{"compound": "surface reaction CHC(O)O_ads → CO2_ads + CH_ads over Rh(211)", "method": "rev-vdW-DF2", "remark": "this method missed its lab check", "intrinsic activation energy of the surface step, from the adsorbed reactant [eV]": 0.69}